Simulation summary

At the r²SCAN+rVV10 level, AgBi3 (space group Imm2) shows a vertical distance between the top and bottom atoms of a layer of 4.54 Å, a layer-to-layer distance in the crystal of 6.29 Å and a shortest interlayer contact of 3.55 Å.